First-principles data

arsenic vacancy with 2 added hydrogen atoms near the interface of Al₂O₃ on Ga-terminated GaAs(001), d = 1.7 Å into GaAs, measured from interface 1 (Al₂O₃ on the upper, cation-terminated (001) face of GaAs)
functional: HSE06
remark: one site in one model; the passivant doesn't stay bonded at the defect; the defect moves or rebonds away from this site; its depth differs with its charge
total spin magnetization in charge state +3: 0.00 μB

an As vacancy near the interface of Al2O3 on As-terminated In0.5Ga0.5As(001), 6.8 Å into the In0.5Ga0.5As from interface 1, the upper As-terminated (001) face of In0.5Ga0.5As against Al2O3, at a site bonded to 2 Ga + 2 In
functional: HSE06
remark: one site in one model
total spin magnetization in charge state +1: 0.00 μB
shortest In–In internuclear distance across the vacancy with defect charge q = +1: 3.04 Å

Si vacancy with N in place of C beside it near the interface of SiO2 on the polar faces of 4H-SiC, in the 4H-SiC, 3.2 Å away from interface 1 with SiO₂, Si face (0001)
functional: HSE06
remark: one site in one model; the defect moves or rebonds away from this site; its rebonding leaves an atom further out short of a bond
total spin magnetization in charge state +2: 1 μB
maximum on-site spin moment from Hirshfeld partitioning, on C, charge state +2: 0.45 μB

N on O's site with added H near the interface of amorphous SiO2 on β-Ga2O3(-201), 3.1 Å into the β-Ga2O3 from interface 1
functional: HSE06
remark: one site in one model; the passivant doesn't stay bonded at the defect
total spin magnetization in charge state +1: 1 μB
maximum on-site spin moment from Hirshfeld partitioning, on N, charge state +1: 0.79 μB